Simulation summary

amorphous mixed oxide of indium, gallium and zinc in the atomic proportions 1:3:6, O atom (neighbours Zn at 1.90 Å (which has 3 O), Zn at 1.93 Å (3 O), Zn at 1.99 Å (4 O), Zn at 2.08 Å (4 O); H at 2.29 Å; 1.85 Å from the defect) at an O vacancy with one H 4.0 Å away (charge 0; as H on metal; the missing O was bonded to 1 Ga and 3 Zn; the metals nearest to the vacant site are Zn at 1.6 Å, Zn at 1.7 Å, Zn at 1.8 Å, Zn at 3.5 Å and Zn at 3.5 Å); HSE06 on r2SCAN geometries (remark: not checked against measurements; a learned potential made the glass; this form is never the stable one in HSE06); Fermi contact coupling A_iso of ¹⁷O -43.6 MHz; smallest-magnitude principal value of the ¹⁷O hyperfine tensor -23.6 MHz; ¹⁷O hyperfine tensor eigenvalue of second-largest magnitude -23.9 MHz; ¹⁷O hyperfine coupling A_zz (largest-magnitude principal value) -83.2 MHz
m-O2Zr, point defect Be_Zr, net spin 0 μB at charge 0 and 1 μB at charge -1, in a metastable form at charge 0; DD-r2SCAN (remark: it has rearranged away from the named sites; the same atoms are lower as another defect; one charge is never the lowest (negative U)); acceptor ionization energy (-/0) 1.52 eV; (-/0) thermodynamic transition level below the conduction band edge 4.49 eV
hydroxylated (0001) surface of α-Al2O3 with a bridging OH density of 15.3 nm⁻², O atom (in C4H10AlO4; bonded to H and O; accepting an H bond from O, donating an H bond to O) of the adsorbed product of the step O-AlMe(OiPr)* + O3 → O-AlMe(OCMe2-OOOH)* (earlier: AlMe2(OiPr) monomer binds at O-H and loses Me as CH4), coverage 0.73 per nm²; PBEsol ΔSCF on r2SCAN+rVV10 geometries (remark: its lab check passed, but had no case like this; the product may have lower forms; less sure, as electrons probably drifted into a level that the hole pulls down); O 1s core-level binding energy (CLBE, from the surface's pre-adsorption vacuum level, aligned to one measured peak) 537.41 eV; O 1s BE shift from the substrate signal 3.07 eV
bare Al(111) substrate, ordered monolayer of the alcohol C4H10O (R-OH → RO* + ½ H2, R = butyl), 4.15 molecules per nm², 2 per cell; BEEF-vdW on rev-vdW-DF2 geometries (remark: this kind of calculation missed its lab check; such changes were mostly too negative; a thicker slab binds a little more weakly); ΔΦ -1.79 eV
orthorhombic IrTa (space group Pmma, orthorhombic); RPBE (remark: not checked against measurements; the lattice has imaginary phonons at 295 K in one or more functionals); specific Sharvin conductance, (001) plane 0.708 ×10¹⁵ S/m²; specific Sharvin conductance, (100) plane 0.635 ×10¹⁵ S/m²; specific Sharvin conductance, (010) plane 0.932 ×10¹⁵ S/m²; specific Sharvin conductance, (110) plane 0.935 ×10¹⁵ S/m²; specific Sharvin conductance, (101) plane 0.711 ×10¹⁵ S/m²; specific Sharvin conductance, (011) plane 0.939 ×10¹⁵ S/m²
TS1 of In-O bond cleavage in the In2O3 cluster model InCl2(H2O)-OIn(OH)2(H2O) by H2O2 in water, with the O-O bond of H2O2 retained, 3 further explicit waters, etchant at 1 mol/L, a path on which the metal first binds the new group; at this point: In-O forms; ωB97M-V/SMD//B3LYP-D4; Wiberg bond index (WBI) for the In-O bond to the departing group 0.37; charge of the central In in Knizia's intrinsic atomic orbital scheme 1.31 e; net atomic charge of the leaving O from IAO population analysis -0.90 e; Wiberg bond index of the forming In–O bond 0.08
O diffusion into the Ru(10-10) surface, the most weakly bound atom of an adsorbed layer of 10.1 O atoms/nm² (7 per cell), with the others left on the surface, from its most stable site on the surface to that up to 2.15 Å deep; BEEF-vdW + harmonic transition-state theory on rescaled rev-vdW-DF2 geometries and vibrations (remark: not checked against measurements; a lower route may have been missed; the saddle leads to a state with another adatom moved); rate constant at 200 °C expressed as log₁₀(k/s⁻¹) -15.5; rate constant at 300 °C expressed as log₁₀(k/s⁻¹) -10.5; rate constant at 400 °C expressed as log₁₀(k/s⁻¹) -7.1
α-cristobalite SiO2(101) with 4.9 F per nm², then modified (O replaced by 2 F: 0.6 per nm²), recoil ejection of SiF2 from the surface, kick along the outward normal to the group SiF2 as a whole, which has 2 Si-O bonds to the surface and whose Si lies 1.00 Å below the highest atom, 1.63 nm² cell at 0 K, one trajectory after a recoil of 17.87 eV, the departing fragment being the kicked atoms with any ligands that hung on them, less any that have broken away; r2SCAN molecular dynamics; Δz_frag at t = 7.52 fs 0.53 Å; Δz_frag at t = 15.42 fs 1.01 Å; Δz_frag at t = 26.15 fs 1.51 Å; Δz_frag at t = 43.38 fs 2.01 Å; Δz_frag at t = 78.43 fs 2.52 Å
the gas-phase ligand exchange Mo(CH2CHCH2)4 + BH3 → MoH(CH2CHCH2)3 + BH2CH2CHCH2; ωB97M-V//ωB97X-D3(BJ) (remark: not checked against measurements); H(TS) − ΣH(isolated starting reactants) at 298 K for step 1 of 2 on the singlet path 45.1 kJ mol⁻¹
a Ga dangling bond (backed by two As and one O) near the interface of Al2O3 on cation-terminated In0.5Ga0.5As(001), 0.5 Å into the In0.5Ga0.5As from interface 2, the lower cation-terminated (001) face of In0.5Ga0.5As against Al2O3, total charge 0, reaction: among the atoms of Ga-H + H′2, a step that breaks In-H and H-H and forms Ga-H, In-O and H-H; RPBE (remark: one path at one site in one model; the reactants have a lower arrangement; not checked against measurements); initial state (IS) energy with the noninteracting neutral passivated defect and H2 gas molecule as the reference 0.78 eV
Br-terminated Si(111) (one Br per surface Si atom), etch step (*Si)3SiBr + MeOH(g) → (*Si)3Si(OCH3) + HBr(g) (MeOH replacing Br), 1.15 nm² cell; rev-vdW-DF2//r2SCAN+rVV10 (remark: r2SCAN+rVV10 missed its lab check on barriers); E(TS) − E(adsorbed reactants) 2.42 eV; transition state energy E_TS referenced to the free reactants 2.20 eV; reverse activation barrier with respect to the adsorbed final state 2.32 eV; overall activation energy (maximum energy rise from any state to any later state, desorption included) 2.42 eV
wurtzite AlN, Hf_Al-Ti_Al associate, charge +1, spin 1/2, about Cs symmetry, nucleus: Al with 4 N at 1.88 to 1.93 Å, 2.99 Å from the atom with the most spin; HSE06 hybrid DFT (remark: the isotropic part lacks core polarization); isotropic ²⁷Al HFCC 23.2 MHz; b(²⁷Al) = (A_∥ − A_iso)/2 1.08 MHz
the aqueous cleavage of the Si-O bond of SiF3-OSiH3 (a cluster model of SiO2) by acid hydrolysis with H3O⁺, no further explicit waters, etchant at 1 mol/L, associative path; ωB97M-V/SMD//B3LYP-D4 (remark: this method missed its lab check; a structure keeps a stray imaginary mode; with so few waters the separated reactants lie too high, so the etchant seems too reactive); electronic complexation energy (reactant complex minus separated reactants) -8.4 kJ mol⁻¹
bare wurtzite ZnO(10-10), band of the Hf-Cl stretch of Cl bonded to Hf (mixed with the antisymmetric Zn-O stretch of O bonded to Hf and three Zn; one mode per cell) at the reacting site after the step HfCl4 → HfCl3* + Cl*, 1.3 nm² cell; rev-vdW-DF2 (remark: such values missed their lab check in r2SCAN+rVV10; the product may have lower forms; less sure, as it couples to atoms that were held); harmonic frequency ω 373 1/cm
O vacancy in the interface region of SiO2 on relaxed Si0.25Ge0.75(001), 0.1 Å into the Si0.25Ge0.75 from interface 1, total charge 0, reaction: Si-Si + HF → Si-F + H-Si; r2SCAN meta-GGA (remark: one path at one site in one model; an end point may not be fully relaxed; the path dips below its start; the path dips below its end; only H's modes are counted; not checked against measurements); ΔZPE of the forward barrier for H -0.145 eV; ZPE correction to the forward barrier (D) -0.103 eV; zero-point correction to the reverse barrier with hydrogen -0.092 eV; ΔE_ZPE,rev (D) -0.065 eV; ΔZPE of reaction for H -0.053 eV; ZPE(final state) − ZPE(initial state), D isotope -0.037 eV
gaseous V(NMe2)2, name: bis(dimethylamido)vanadium; binary-encounter-Bethe (BEB) theory on G0W0 levels//ωB97X-D3(BJ) (remark: not checked against measurements); peak electron-impact TICS 22.8 Å²; electron ionization (EI) cross-section peak energy 74 eV
bare Cu2O (111) substrate, C atom (in C2H6Ga; bonded to 3 H and Ga; one of 2 alike) of reacted GaMe3 (split into C2H6Ga (on O) and CH3O (with O from the slab, with no bond to the surface)), coverage 0.81 per nm²; HSE06 ΔSCF on r2SCAN+rVV10 geometries (remark: not checked against measurements; another termination may be more stable; the surface is metastable, as it has a lower form; includes a rearrangement of the slab; other products may be lower); ΔBE(C 1s) vs. C bonded to 3 H and Ga in GaMe3(g) -0.85 eV
orthorhombic NiSi (space group Pnma, orthorhombic), Ag randomly substituted for Ni, 6.2 per 100 lattice sites, or 12% of the Ni sites; LDA on PBEsol geometries; DOS at E_F 0.31 states/(eV atom)
clean (001) face of HfO2 in the monoclinic phase, Cl atom (in ClF; bonded to F, and to O of the surface) of reacted ClF3 (split into ClF (on O) and 2 × F (on Hf)), coverage 0.95 per nm²; r2SCAN ΔSCF on r2SCAN+rVV10 geometries (remark: not checked against measurements; the surface is metastable, as it has a lower form; other products may be lower); Cl 2p3/2 XPS shift due to initial-state effects, relative to Cl with 3 bonded F neighbors in ClF3 vapor -0.99 eV
amorphous mixed oxide of indium, gallium and zinc in the atomic proportions 1:1:4, Zn atom (bonded to 4 O at 1.91 to 2.07 Å), defect-free, quenched sample 6; LAK on r2SCAN geometries (remark: such values missed their lab check; a learned potential made the glass); electric quadrupole interaction constant C_Q(⁶⁷Zn) 21.7 MHz
interstitial O in amorphous In-Zn oxide (In:Zn = 5:1), at a site where it rests at charge 0 as a peroxide ion, with O bonded to In at 2.31 Å, In at 2.36 Å, In at 2.42 Å, and O bonded to Zn at 2.06 Å, In at 2.20 Å, In at 2.39 Å; HSE06 (relaxed in HSE06) (remark: a learned potential made the glass; not checked against measurements, and a related check on crystals missed; one site in one model; a lower form of another sort isn't counted); effective correlation energy U -1.12 eV
3C-SiC (space group F-43m), interstitial Si, net spin 0 μB at charge +4 and 1 μB at charge +3; HISS (remark: such values missed their lab check); Franck–Condon relaxation energy in charge state +4 after a vertical transition from charge state +3 0.16 eV; Huang–Rhys factor for lattice relaxation after the charge-state change +3 → +4, evaluated in charge state +4 1.7; effective vibrational quantum ħΩ at charge +4 along the generalized coordinate Q between charge states +4 and +3 71 meV; Franck–Condon relaxation energy in charge state +3 after a vertical transition from charge state +4 0.14 eV; Huang–Rhys factor for lattice relaxation after the charge-state change +4 → +3, evaluated in charge state +3 1.6; effective vibrational quantum ħΩ at charge +3 along the generalized coordinate Q between charge states +4 and +3 62 meV
reaction Ir(EtCp)(cod)* → Ir(cyclo[CCH2CH2CHCHCH2CH2CH])(EtCp)* + H* on Ir(211) precovered with 7.7 NH per nm², 1.82 nm² cell, cod: 1,5-cyclooctadiene; optB88-vdW//rev-vdW-DF2 (remark: the same calculation in rev-vdW-DF2 missed its lab check on clean surfaces' barriers; an adsorbed state may be short-lived); activation barrier relative to the adsorbed reactant 1.04 eV
alpha-GaN, Mg_Ga-Mn_Ga associate, charge +1, spin 1, about Cs symmetry, nucleus: Ga with 4 N at 1.92 to 2.04 Å, 3.2 Å from the atom with the most spin, mean of 2 alike; PBEsol on HSE06 geometries (remark: the isotropic part lacks core polarization); gallium-69 contact hyperfine constant 27.4 MHz; Ga-69 dipolar hyperfine constant A_dip (A∥ = A_iso + 2A_dip) 2.50 MHz
bare β-Ga2O3(010), surface Ga atom (bonded to 3 O, and to Cl of the adsorbate; 0.1 Å above the adsorbate-free surface's top heavy atom; one of 2 alike) beside the adsorbed product of the step TiCl4 → TiCl3* + Cl*, coverage 0.73 per nm²; r2SCAN ΔSCF on r2SCAN+rVV10 geometries (remark: its lab check passed, but had no case like this; the surface is metastable, as it has a lower form; its calibration, in a metal, may not carry over; the product may have lower forms); Ga 2p3/2 core-level binding energy (CLBE, from the surface's pre-adsorption vacuum level, aligned to one measured peak) 1123.19 eV
dissociation of adsorbed SiH3CH3 into SiH2CH3* and H* on Si-terminated WSi2(112) (tetragonal phase) bearing 4.8 CH3 per nm², 1.24 nm² cell; r2SCAN+rVV10//rev-vdW-DF2 (remark: the same calculation in rev-vdW-DF2 missed its lab check on clean surfaces' barriers; the surface itself rearranges; the layer rearranges into a higher form than its reference, and a lower one may exist; the barrier may be too low, as DFT didn't follow the whole path; DFT didn't follow the whole path; it binds differently on the clean surface); transition-state destabilisation relative to the clean surface, both energies referenced to the gas (positive = less stable) 0.52 eV
low-density amorphous InGaZnO4 (5.24 g/cm³), O atom (neighbours Zn at 1.88 Å (which has 3 O), Zn at 2.00 Å (4 O), Zn at 2.03 Å (4 O), Zn at 2.06 Å (5 O)), defect-free, quenched sample 5, 1 eV broadening, energy scale calibrated to ZnO's measured peak; r2SCAN with a full core hole (remark: not checked against measurements; a learned potential made the glass); cross section at the 1st of 4 maxima in the O K-edge NEXAFS spectrum 0.92 Mb; maximum cross-section σ_max of O K-edge absorption peak 2 of 4 0.76 Mb; O K-edge NEXAFS cross section at the 3rd of 4 maxima 0.81 Mb; oxygen K-edge X-ray absorption cross section at peak 4 of 4 0.46 Mb
first intermediate in the aqueous cleavage of the Ge-Ge bond of GeH(OH)2-GeH3 (a cluster model of germanium) by OH⁻ with N(CH3)4⁺, 3 further explicit waters, etchant at 1 mol/L, its parts already together, associative path; at this point: adduct; ωB97M-V/SMD//B3LYP-D4; Ge-Ge Wiberg bond order (bond to the leaving group) 0.92; charge of the central Ge in Knizia's intrinsic atomic orbital scheme 1.04 e; net atomic charge of the leaving Ge from IAO population analysis 0.20 e
VN (space group Fm-3m), in tension along [110], other stresses relaxed; r2SCAN meta-GGA (remark: in r2SCAN the structure is unstable, or nearly so, even before it's strained); transverse strain perpendicular to the loading direction and to [001] at 1% tensile strain -0.4 %; transverse strain perpendicular to the loading direction and to [001] at 2.5% tensile strain -1.0 %; transverse strain perpendicular to the loading direction and to [001] at 5% tensile strain -2.1 %; transverse strain perpendicular to the loading direction and to [001] at 7.5% tensile strain -3.5 %; transverse strain perpendicular to the loading direction and to [001] at 10% tensile strain -4.8 %; transverse strain perpendicular to the loading direction and to [001] at 12.5% tensile strain -5.7 %
chromium at the coincidence-lattice interface between the (111) face of Cu and the (0001) face of Ru, one solute atom per 0.72 nm², matched at 13:12 surface cells, rotated by 16.1°, Ru strained by -2.7% and -2.7%; r2SCAN meta-GGA (remark: this method missed its lab check; an idealized interface, with no sites tried inside the Ru; the conductor would break within itself first); Rice-Wang ΔW_sep per solute, solute retained on the cleaved Ru surface (< 0 embrittling) 0.31 eV; ΔW_sep (solute on the Ru fracture surface) 0.07 J/m^2
amorphous mixed oxide of indium, gallium and zinc in the atomic proportions 2:3:1, O vacancy with one H 3.4 Å away (charge 0; as H on metal; the missing O was bonded to 2 In and 2 Ga; the metals nearest to the vacant site are In at 2.2 Å, In at 2.3 Å, Zn at 2.4 Å, In at 2.7 Å and Ga at 3.2 Å); LAK on r2SCAN geometries (remark: not checked against measurements; a learned potential made the glass; this form is never the stable one in HSE06); standard deviation of the complete electron paramagnetic resonance line shape from hyperfine coupling to indium, gallium and hydrogen nuclei 297.8 mT; square root of the second central moment of the full EPR spectrum due to In, Ga and H hyperfine interactions without the nucleus contributing most 139.2 mT; spin participation ratio (as a fraction of a cell of about 170 atoms) 0.061
(-111) face of β-ZrF4, ligand transfer F* + Zn(CH3)2 → CH3* + ZnF(CH3), which hands CH3 to a top Zr atom (originally bonded to 6 F), 1.80 nm² cell; RPBE//r2SCAN+rVV10 (remark: r2SCAN+rVV10 missed its lab check on barriers); forward activation barrier starting from the adsorbed reactant 0.88 eV; apparent activation barrier relative to the separated reactants 1.20 eV; reverse barrier height referenced to the adsorbed products 0.07 eV; overall energy barrier, desorption included (largest energy rise from any state to any later state) 1.40 eV